DFT results

* In5NaPt [P4/mmm]: r2SCAN platinum 5d density of states at the Fermi energy per eV per platinum atom 0.23, indium 5s density of states at the Fermi energy per eV per indium atom 0.10, indium 5p density of states at the Fermi energy per eV per indium atom 0.33
* ReP2O7 [P21]: r2SCAN shifted to the HSE06 gap photon energy at which the direct absorption coefficient reaches 1 μm⁻¹ 3.54 eV, calculated absorption onset energy minus bandgap 0.15 eV, photon energy at which the direct absorption coefficient reaches 10 μm⁻¹ 3.79 eV, direct optical absorption coefficient α at λ = 589 nm 0.00 per μm, limiting efficiency of a 0.5-micrometre-thick solar cell based on the direct absorption spectrum 1.1 %
* Ni3O12Rh4Sr [Im-3]: r2SCAN+U interband ε2 at 3 eV 7.6, interband ε2 at 5 eV 5.7
* Al2FeRu [P4/mmm]: r2SCAN N(EF) 0.46 per eV per atom